When Ag7Zn5Sn [Imm2] is calculated with r²SCAN, the interband ε2 (3 eV) is 8.5 and the interband ε2 (5 eV) is 3.5.

We ran r²SCAN on Nd2Ni2Al [Immm] and found that its interband ε2 (0.5 eV) is 73, its interband ε2 (0.75 eV) is 49, its interband ε2 (1 eV) is 39, its interband ε2 (1.25 eV) is 35, its interband ε2 (1.5 eV) is 25 and its interband ε2 (2 eV) is 23.

When Pt2CuZn [Fm-3m] is calculated with r²SCAN, the interband ε2 (3 eV) is 11 and the interband ε2 (5 eV) is 6.9.

When Th2Cd3Pb3 [Pmmm] is calculated with r²SCAN, the interband ε2 (3 eV) is 12 and the interband ε2 (5 eV) is 8.9.

We ran r²SCAN on Y2Sc3Se6 [C2/m] and found that its interband ε2 (3 eV) is 2.8 and its interband ε2 (5 eV) is 8.5.

When Y2ScGe2 [P4/mbm] is calculated with r²SCAN, the interband ε2 (0.5 eV) is 18, the interband ε2 (0.75 eV) is 18, the interband ε2 (1 eV) is 18, the interband ε2 (1.25 eV) is 19, the interband ε2 (1.5 eV) is 18 and the interband ε2 (2 eV) is 16.

When Pd6AgZn [C2/m] is calculated with r²SCAN, the interband ε2 (0.5 eV) is 73, the interband ε2 (0.75 eV) is 54, the interband ε2 (1 eV) is 42, the interband ε2 (1.25 eV) is 35, the interband ε2 (1.5 eV) is 29 and the interband ε2 (2 eV) is 20.

When Sc4Co3Pd [P4/mmm] is calculated with r²SCAN, the interband ε2 (3 eV) is 14 and the interband ε2 (5 eV) is 8.6.

We ran r²SCAN on Mg6Zn2Sn [Immm] and found that its interband ε2 (3 eV) is 7.6 and its interband ε2 (5 eV) is 1.6.

When Sc2NbRu3 [Cmmm] is calculated with r²SCAN, the interband ε2 (0.5 eV) is 24, the interband ε2 (0.75 eV) is 24, the interband ε2 (1 eV) is 12, the interband ε2 (1.25 eV) is 14, the interband ε2 (1.5 eV) is 22 and the interband ε2 (2 eV) is 25.

We ran r²SCAN on TaIr3In2 [P4/mmm] and found that its interband ε2 (3 eV) is 14 and its interband ε2 (5 eV) is 9.8.

When La2Zn6In [P-3m1] is calculated with r²SCAN, the interband ε2 (3 eV) is 12 and the interband ε2 (5 eV) is 6.0.

We ran r²SCAN on CaBi2F11 [Ibam] and found that its interband ε2 (3 eV) is 0.89 and its interband ε2 (5 eV) is 0.35.

When La4Pd2O [I4/mmm] is calculated with r²SCAN, the interband ε2 (3 eV) is 7.4 and the interband ε2 (5 eV) is 6.4.

When Nb4SnC2P [P-6m2] is calculated with r²SCAN, the interband ε2 (0.5 eV) is 74, the interband ε2 (0.75 eV) is 45, the interband ε2 (1 eV) is 34, the interband ε2 (1.25 eV) is 23, the interband ε2 (1.5 eV) is 23 and the interband ε2 (2 eV) is 18.

When Sr2Pd6Sb3 [P-62m] is calculated with r²SCAN, the interband ε2 (3 eV) is 8.3 and the interband ε2 (5 eV) is 5.0.

We ran r²SCAN on NbNi7As2 [I4/mmm] and found that its interband ε2 (0.5 eV) is 75, its interband ε2 (0.75 eV) is 62, its interband ε2 (1 eV) is 38, its interband ε2 (1.25 eV) is 51, its interband ε2 (1.5 eV) is 44 and its interband ε2 (2 eV) is 25.

We ran r²SCAN on V4CrRu [Cmmm] and found that its interband ε2 (3 eV) is 31 and its interband ε2 (5 eV) is 11.

When LaScNi2Ge2 [P-3m1] is calculated with r²SCAN, the interband ε2 (0.5 eV) is 27, the interband ε2 (0.75 eV) is 25, the interband ε2 (1 eV) is 19, the interband ε2 (1.25 eV) is 11, the interband ε2 (1.5 eV) is 14 and the interband ε2 (2 eV) is 13.

We ran r²SCAN on Mg2HfPd8 [C2/m] and found that its interband ε2 (0.5 eV) is 65, its interband ε2 (0.75 eV) is 43, its interband ε2 (1 eV) is 39, its interband ε2 (1.25 eV) is 34, its interband ε2 (1.5 eV) is 28 and its interband ε2 (2 eV) is 22.

When Y4Mg3Cu [P4/mmm] is calculated with r²SCAN, the interband ε2 (0.5 eV) is 50, the interband ε2 (0.75 eV) is 31, the interband ε2 (1 eV) is 25, the interband ε2 (1.25 eV) is 21, the interband ε2 (1.5 eV) is 19 and the interband ε2 (2 eV) is 14.

When Pd3Cu2Au3 [Pmmm] is calculated with r²SCAN, the interband ε2 (3 eV) is 11 and the interband ε2 (5 eV) is 4.9.

We ran r²SCAN on CaLa2Zn4Si4 [Immm] and found that its interband ε2 (0.5 eV) is 23, its interband ε2 (0.75 eV) is 23, its interband ε2 (1 eV) is 21, its interband ε2 (1.25 eV) is 17, its interband ε2 (1.5 eV) is 19 and its interband ε2 (2 eV) is 21.

When CaZrIr2 [P4/mmm] is calculated with r²SCAN, the interband ε2 (3 eV) is 10 and the interband ε2 (5 eV) is 15.